Calculated properties

| compound | space group | case | method | remark | result |
|---|---|---|---|---|---|
| TaMo2SeS5 | Cm | - | r²SCAN+D3(BJ) | - | ΔE_f -1.07 eV per atom |
| Cr3Si-type Mo3Pt | - | Pd at the Mo position (PdMo), 8.33% Pd doping | optB88-vdW | doubtful | mean density of states in a window of roughly ±0.4 eV centred on E_F 0.898 states/eV per atom |
| (110) Pt5NiCu4 surface | P4/mmm | 7.7 Å thick film | r²SCAN | doubtful | γ_surf 2.05 J/m2 |
| Mn4FeNi5 | P4/mmm | (101) surface, 10.7 Å film | r²SCAN | - | work function Φ 3.88 eV |
| PdAu3Sn6 | P2_1/c | - | MACE-MPA-0 (machine-learned potential) | - | atomic volume 23.8 Å3/atom |
| Bi5As3Se12 | Pm | - | LDA | - | direction-averaged hole mass m_h (harmonic mean) 0.519 m_e |
| (110) BaSrZnP2 surface | Cmc2_1 | 8.2 Å thick film | HSE06 | - | average nearest-neighbor distance 2.616 angstrom; slab thickness d between the centres of the outermost atoms 8.349 angstrom; minimum nearest-neighbour distance 2.291 angstrom |
| BeZn2SeTe2 | P3m1 | - | PBEsol | - | ΔE_f -0.46 eV per atom |
| InGa3TeSe3 | P3m1 | I at the Te position (ITe), 1 of 4 replaced | vdW-DF3-opt1 | doubtful: it includes the strain energy of another functional's geometry | ΔE_sub 0.12 eV |
| Ag6InSn | P-6m2 | Bi at the Sn position (BiSn), 1 of 6 replaced | PET-OMat-S (machine-learned potential) | - | ΔE_sub 0.31 eV |
| IrCo3Ni2 | P3m1 | (11-20) surface, 5.1 Å film | PBEsol | - | net magnetization 1.26 μ_B/atom |
| (100) CuClI surface | P-1 | 8.1 Å thick film | HISS | doubtful: it includes the strain energy of another functional's geometry | γ_surf 0.28 J/m2 |
| ordered Ta0.25Nb0.75P | P1 | Zr at the Ta position (ZrTa), 1 of 4 replaced | HSE06 | - | theoretical energy gap between occupied and unoccupied states 0.000 eV |
| (010) Ni2Zr3Ge4 surface | C2/m | 8.0 Å thick film | r²SCAN+rVV10 | - | mean density of states in a window of roughly ±0.2 eV centred on E_F 0.465 states/eV per atom |
| AcCuTeO6 | P312 | neutral interstitial Ac (Ac_i), 27-atom supercell, referenced to the pure elements | r²SCAN | doubtful: two programs disagree under PBEsol | formation energy -4.75 eV |
| (11-20) BaFeO6I surface | P312 | 7.9 Å thick film | r²SCAN | not the ground state | ionization potential 6.15 eV |